First-principles data

At the r2SCAN+U+rVV10 level, VTl₃Cs₃Br₈ (R3̄m) shows a magnitude of the V spin magnetic moment with spin-orbit coupling of 2.63 μB. According to r2SCAN+U, NiCa₂PoO₆ (P2₁/c) has a magnitude of the Ni spin magnetic moment with spin-orbit coupling of 1.67 μB. At the DFT-r2SCAN level, Au₁₂VMg₃ (P4/mmm) shows a magnitude of the V spin magnetic moment with spin-orbit coupling of 2.70 μB. According to DFT-r2SCAN, Pa₂AcO₆ (P3̄m1) has a magnitude of the Pa spin magnetic moment with spin-orbit coupling of 0.30 μB and a total spin moment (SOC included) of 0.79 μB per formula unit.